r2SCAN gives the Cd-Zn-Ga compound CdZn₂Ga (space group P4/mmm, No. 123) an energy of formation of 0.1 eV/atom.